First-principles data

crystal  symmetry  method  lowest directional κL at 300 K (r2SCAN+vdW) [W m⁻¹ K⁻¹]  fractional contribution of intermode tunnelling to κph at T = 300 K from the phonon Boltzmann equation in r2SCAN [%]  mean fractional phonon linewidth ⟨Γ/ω⟩ at T = 300 K from vdW-corrected r²SCAN [%]  κ_lat anisotropy (most conductive over least conductive direction) at T = 300 K in r2SCAN with a dispersion correction  MFP below which phonons contribute 50% of κ_lat at 300 K (r²SCAN, BTE) [nm]  directionally averaged lattice thermal conductivity κl at 300 K for a monoisotopic composition (Peierls–Boltzmann equation, r2SCAN) [W m⁻¹ K⁻¹]
orthorhombic La₂S₃  Pnma  r2SCAN+rVV10  2.01  7  1.8  1.9  21.2  2.82